formula & space group & case & theory & remark & result \\
\hline
tetragonal GaGe & P4/nmm, tetragonal & - & PBEsol & - & c-axis resistivity–mean free path product 5.303 10⁻¹⁶ Ω m² \\
rhombohedral LiNO₃ & R32 & - & PET-MAD-S 1.6 (machine-learned potential) & - & volume 10 Å³/atom \\
TiVRu2Si4 & P4/mmm & - & HSE06 & - & bulk elastic modulus 218 GPa \\
monoclinic In$_2$CaO$_4$ & P2$_1$/m, monoclinic & - & r2SCAN & - & volume 14 Å³/atom \\
tetragonal Sb$_3$O$_4$I & P4/mmm, tetragonal & - & PBEsol & - & Debye characteristic temperature from elastic data 314.3 K \\
Ca2Zn4B4ON & Cmmm & - & LDA & doubtful: it includes the strain energy of another functional's geometry & E$_{form}$ -0.6 eV/atom \\
tetragonal CuLaMg & P4/nmm, tetragonal & - & MS0 & - & electronic DOS in a window of about ±0.2 eV centered on the Fermi energy 0.717 states/eV per atom \\
tetragonal In$_2$TeSe & P4mm, tetragonal & - & optB88-vdW & without LO-TO splitting & maximum zone-center phonon frequency (no LO-TO splitting) 122 cm^-1 \\
Ag2Ga2S3Te & P3m1 & at 1 GPa & r2SCAN+D3(BJ) & - & volume 23 Å³/atom \\
cubic Al$_4$ScY & F-43m, cubic & - & HISS & - & bulk elastic modulus 91 GPa \\
tetragonal Al$_3$RhRu$_2$ & P4/mmm, tetragonal & - & r2SCAN & - & electronic DOS in a window of about ±0.2 eV centered on the Fermi energy 0.574 states/eV per atom \\
orthorhombic GaInAs$_2$O$_8$ & Immm, orthorhombic & - & HISS & - & bulk elastic modulus 229 GPa \\